| Formula | Case | Method | Remark | Result |
|---|---|---|---|---|
| the reaction cyclo[CH2CH2CH2CH2CH2CH]* → cyclo[CH2CH2CH2CH2CHCH]* + H* on Si-terminated C49-TiSi2(021) (axes a < c < b) | - | rev-vdW-DF2 | not checked against measurements | reaction energy with each species adsorbed separately 0.25 eV |
| hydrogenated amorphous silicon nitride (SiN:H) with 20% H (modelled as Si44N62H26) | reaction Si-N + H2O → Si-OH + H-N of one molecule with one Si-N bond, at one 1.71 Å bond picked as typical, with the attacked Si bonded to 4 N, and the leaving N to 3 Si at angles of 111° and 131° to the bond | PBE0-D3(BJ) on r2SCAN+rVV10 geometries | the same calculation in r2SCAN+rVV10 missed its lab check on reaction energies; the glass is a bond-switching model; other bonds change too; the attacked bond doesn't fully break | E(product) − E(empty glass) − E(free molecule) 1.01 eV |